First-principles data

Compound, Symmetry, Method, Result
IrBe3, "P63/mmc, No. 194", r²SCAN, density 9.58 g/cm³; energy above competing phases 76 meV/atom; cohesive energy 5.08 eV/atom; states at Fermi level 0.26 per eV per atom
MgB12C2, "Pm, No. 6", r²SCAN, density 2.48 g/cm³; cohesive energy 6.26 eV/atom
SbBr2Cl, "Cc, No. 9", PBE+D3, "hole mass in the heaviest direction 0.57 mₑ; density-of-states mass of the holes 0.49 mₑ; holes' distance to the next band at their edge 0.79 eV; holes' least distance to the next band, among the states near their edge 0.67 eV; ratio of the heavier carrier's mean mass to the lighter one's 1.45; mean mass of the heavier carrier 0.74 mₑ"
Tl2Te3, "C2/c, No. 15", r²SCAN, net magnetic moment 0.00 μB/atom